DFT results

| compound | symmetry | case | method | remark | static dielectric constant | measured |
|---|---|---|---|---|---|---|
| cubic ordered Ti₀.₅Hf₀.₅O₂ | F-43m, cubic | in the GeHfO₄ lattice | LDA | - | 4.5 | unstrained Ti0.5Hf0.5O2 (phase not stated): static permittivity 34.6 (ceramic, furnace-cooled (low) form) |
| CaTiO3 | P4mm | - | PBEsol | doubtful | 48.2 | CaTiO3 (Pnma): static permittivity 162 (at microwave frequency) |
| tetragonal TiPbO₃ | P4mm, tetragonal | - | PBEsol | doubtful | 77.6 | static permittivity 200 (perovskite, approximate value) |
| ferroelectric TaLiO₃ | - | - | PBEsol | - | 40.5 | static permittivity 47 (LiNbO3 type, single crystal) |
| wurtzite MgTe | - | - | PBE+D3 | - | 7.8 | static permittivity 6.1 (β, wurtzite) |
| trigonal AlInCu₂O₄ | P-3m1, trigonal | - | PBEsol | doubtful | 9.6 | - |
| orthorhombic ordered In₀.₅Ga₀.₅P | Pmn2₁, orthorhombic | under biaxial strain of -0.75% in the (001) plane | PBE | doubtful | 13.9 | - |
| zincblende GeC | F-43m, cubic | under biaxial strain of -2% in the (001) plane | PBEsol | - | 10.8 | - |
| trigonal BiI₃ | P-31m, trigonal | - | PBE+D3(BJ) | - | 13.6 | BiI3 (rhombohedral, R-3): static permittivity 54 (in the basal plane) |
| orthorhombic AlInPAs | Pmm2, orthorhombic | uniaxially strained by -0.5% along [001] | PBEsol | doubtful | 13.1 | - |
| SrH2 | Fm-3m | - | PBE | - | 9.6 | - |
| rhombohedral Li₅NCl₂ | R-3m, rhombohedral | uniaxially strained by +1.5% along [1-100] | PBEsol | - | 10.4 | - |
| B4 MgS | - | - | PBEsol | - | 6.7 | MgS (rock salt, Fm-3m): static permittivity 11 |
| GeSiC2 | P-6m2 | - | PBE+D3(BJ) | - | 16.0 | - |
| geikielite (TiMgO₃) | - | - | PBEsol | - | 18.8 | static permittivity 17 (ceramic, at 5 GHz) |
| alpha-quartz SiO2 | P3221 | +2.4% uniaxial strain along [0001], other dimensions held | PBEsol | - | 4.6 | unstrained SiO2 (quartz, P3121): static permittivity 4.4 (298 K, high frequency) |
| cubic CdRbF₃ | - | - | PBEsol | - | 17.0 | - |
| tetragonal GaLiSe₂ | I-42d, tetragonal | - | PBEsol | - | 8.7 | - |
| tetragonal TaScBa₂O₆ | P4/mmm, tetragonal | under biaxial strain of -3.6% in the (001) plane, other dimensions fixed | PBE | doubtful | 50.2 | - |
| HfZr2TiO8 | C222 | +4.5% shear strain between [010] and [100] | PBEsol | - | 21.6 | - |
| rhombohedral Bi₂S₃ | R-3m, rhombohedral | - | PBE+D3(BJ) | doubtful | 51.7 | Bi2S3 (Pnma): static permittivity 100 (single crystal) |
| rocksalt BaS | Fm-3m, cubic | uniaxially strained by -2% along [001] | PBE | - | 14.8 | unstrained BaS (Fm-3m): static permittivity 11.3 |
| trigonal TiCs₂F₆ | P-3m1, trigonal | - | PBEsol | - | 8.6 | - |
| tetragonal YHF₂ | P4/mmm, tetragonal | - | PBEsol | - | 7.3 | - |